ReMo3TaS10, nanosheet / HSE06 hybrid DFT / theoretical widest gap near the Fermi level 1.202 eV / theoretical gap between filled and empty levels 1.202 eV
YHBrI (space group R3m), neutral H vacancy, 28-atom cell / HSE06+D3(BJ) / theoretical widest gap near the Fermi level 2.211 eV / theoretical gap between filled and empty levels 1.259 eV / net spin moment of the cell 1 μB / largest spin moment on one atom 0.167 μB
CrI3 (chromium triiodide), nanosheet / HSE06 hybrid DFT / theoretical widest gap near the Fermi level 2.071 eV / theoretical gap between filled and empty levels 2.071 eV / largest spin moment on one atom 3.298 μB
LiAgAl2S4 (space group I-42m), neutral S vacancy, 40-atom cell / HSE06 hybrid DFT / theoretical widest gap near the Fermi level 2.689 eV / theoretical gap between filled and empty levels 2.689 eV
Tl2ReCl6 (space group Fm-3m), O substituting for Cl, 1 in 24 / HSE06 hybrid DFT (remark: not the ground state) / theoretical widest gap near the Fermi level 2.187 eV / theoretical gap between filled and empty levels 2.187 eV / net spin moment of the cell 9 μB / largest spin moment on one atom 2.095 μB
chalcopyrite-type CuPN2, Ge incorporated on the N sublattice (Ge_{N}), 5% Ge doping / HSE06 hybrid DFT / theoretical widest gap near the Fermi level 0.857 eV / theoretical gap between filled and empty levels 0.837 eV / net spin moment of the cell 1 μB / largest spin moment on one atom 0.208 μB
wurtzite-stannite HgCu2SiS4, Sb incorporated on the Hg sublattice (Sb_{Hg}), substitution level 1/4 / r2SCAN meta-GGA / theoretical widest gap near the Fermi level 0.413 eV / theoretical gap between filled and empty levels 0.227 eV
triclinic Pb7Se2Te5 (space group No. 2) / HSE06 hybrid DFT / theoretical widest gap near the Fermi level 1.081 eV / theoretical gap between filled and empty levels 1.081 eV
trigonal ordered Cd0.375Zn0.625S0.5Se0.5 (space group No. 156), I incorporated on the Se sublattice (I_{Se}) (site 1 of 4), substitution level 1/12 / HSE06 hybrid DFT / theoretical widest gap near the Fermi level 1.328 eV / theoretical gap between filled and empty levels 0.000 eV
WMoS4, sheet / HSE06 hybrid DFT / theoretical widest gap near the Fermi level 2.292 eV / theoretical gap between filled and empty levels 2.292 eV
rhombohedral Cu2TeBr6 (space group No. 148), neutral Br vacancy (V_{Br}), 36-atom simulation cell / DD-PBE0 / theoretical widest gap near the Fermi level 1.299 eV / theoretical gap between filled and empty levels 1.299 eV / net spin moment of the cell 1 μB / largest spin moment on one atom 0.409 μB
triclinic SnHfS3Se (space group No. 2) / HISS / theoretical widest gap near the Fermi level 1.535 eV / theoretical gap between filled and empty levels 1.535 eV
AgAlTe2 (space group I-42d), Fe substituting for Al, 1 in 8 / r²SCANh (remark: doubtful) / theoretical widest gap near the Fermi level 1.105 eV; vs experimental value: undoped AgAlTe2 (chalcopyrite, I-42d): band gap = 2.27 eV (300 K)
lithium niobate-type magnesium titanate, P incorporated on the Mg sublattice (P_{Mg}), substitution level 1/8 / r²SCAN+rVV10 / theoretical widest gap near the Fermi level 1.718 eV / theoretical gap between filled and empty levels 0.000 eV; vs experimental value: undoped MgTiO3 (R-3): band gap = 3.7 eV (298 K)
cubic MnRb2I6 (space group No. 225), neutral I vacancy (V_{I}), 36-atom simulation cell / HISS / theoretical widest gap near the Fermi level 2.791 eV / net spin moment of the cell 15 μB / largest spin moment on one atom 4.446 μB
palmierite-type Nb2Ba3O8 (space group No. 166), Zr incorporated on the Ba sublattice (Zr_{Ba}) (4-fold site), substitution level 1/6 / HSE06 hybrid DFT (remark: doubtful: the moment doesn't fit the electron count, so bands are partly filled on this k-mesh) / theoretical widest gap near the Fermi level 3.984 eV / theoretical gap between filled and empty levels 0.000 eV / net spin moment of the cell 1 μB / largest spin moment on one atom 0.358 μB
monoclinic CaWO4 (calcium tungstate) (space group No. 13), Ag incorporated on the Ca sublattice (Ag_{Ca}), substitution level 1/4 / HSE06 hybrid DFT / theoretical widest gap near the Fermi level 2.545 eV / theoretical gap between filled and empty levels 1.183 eV / net spin moment of the cell 1 μB / largest spin moment on one atom 0.550 μB
rhombohedral MgGaScO4 (space group No. 160), Ag incorporated on the Mg sublattice (Ag_{Mg}), substitution level 1/4 / PBE0 (remark: doubtful) / theoretical widest gap near the Fermi level 2.430 eV
triclinic ScAgH4Cr2O10 (space group No. 2) / DSH / theoretical widest gap near the Fermi level 4.394 eV / theoretical gap between filled and empty levels 4.394 eV
rhombohedral SnSrK2Br6 (space group No. 146), neutral Br vacancy (V_{Br}) (site 2 of 2), 30-atom simulation cell / HSE06 hybrid DFT / theoretical widest gap near the Fermi level 2.226 eV / theoretical gap between filled and empty levels 1.577 eV / net spin moment of the cell 1 μB / largest spin moment on one atom 0.367 μB
orthorhombic ordered Ge0.2Si0.8O2 (space group No. 22), neutral O vacancy (V_{O}) (site 2 of 3), 30-atom simulation cell / GW (G₀W₀@r²SCAN) / theoretical widest gap near the Fermi level 8.555 eV / theoretical gap between filled and empty levels 8.555 eV
Ca3Sn2O7 (space group Cmc21), N substituting for O (next to 2 Ca and 2 Sn), 1 in 14 / SCAN+rVV10 / theoretical widest gap near the Fermi level 1.523 eV / theoretical gap between filled and empty levels 1.523 eV
triclinic Hg2AgI5 (space group No. 1), neutral I interstitial (I_{i}), 32-atom simulation cell / HSE06 hybrid DFT / theoretical widest gap near the Fermi level 1.433 eV / net spin moment of the cell 1 μB / largest spin moment on one atom 0.242 μB
trigonal Pt2SnS2Se4 (space group No. 156), neutral Se vacancy (V_{Se}) (site 4 of 4), 36-atom simulation cell / HSE06+D3(BJ) / theoretical widest gap near the Fermi level 0.285 eV / theoretical gap between filled and empty levels 0.285 eV